Simulation summary

| Compound | Case | Functional | Remark | Result |
|---|---|---|---|---|
| Ru(acac)2(CO)2* ⟶ Ru(acac)2(CO)* + CO* over Ru(10-15) at a precoverage of 5.9 Si nm⁻² | 1.69 nm² cell, acac: acetylacetonate | harmonic transition-state theory on r2SCAN+rVV10//rev-vdW-DF2 | the same calculation in rev-vdW-DF2 missed its lab check on clean surfaces' barriers; may be too fast, as any rise to the separated fragments isn't counted | 200 °C forward rate constant, log10(k/s⁻¹) 12.5; 300 °C forward rate constant, log10(k/s⁻¹) 12.5; 400 °C forward rate constant, log10(k/s⁻¹) 12.5; log10 of the reactive uptake coefficient per gas-surface collision at T = 300 °C 0.0 |
| dissociation of adsorbed HCOOH to adsorbed HCO and OH on the Rh(211) surface with CO preadsorbed at a coverage of 9.4 nm⁻² | slab area 1.07 × 10⁻¹⁴ cm² per cell | harmonic transition-state theory on RPBE//rev-vdW-DF2 | the reactant is unbound in this method, so this means little | 200 °C forward rate constant, log10(k/s⁻¹) -13.5; 300 °C forward rate constant, log10(k/s⁻¹) -8.9; 400 °C forward rate constant, log10(k/s⁻¹) -5.8 |